Simulation summary

When Sn4RhIr in P4/mmm, tetragonal is calculated with PET-OMat-S (machine-learned potential), the volume is 22 Å³ per atom.

We ran SevenNet-l3i5 (machine-learned potential) on Ga3InSbAs3 in Amm2, orthorhombic (under 2 GPa pressure) (remark: without LO-TO splitting) and found that its top optical phonon is 224 cm⁻¹.

When orthorhombic tungsten diphosphide ((001) plane strained biaxially by -1%) is calculated with r²SCAN+SOC, the density of states within about 0.2 eV of the Fermi level is 0.161 states/eV per atom, the energy relative to the unstrained cell is 3.891 meV/atom and the mean in-plane stress, positive in tension is -4.317 GPa.

When Li3SO4F in P-43m, cubic is calculated with r2SCAN meta-GGA (remark: doubtful), the hole mass (harmonic mean over directions) is 5.449 m_e.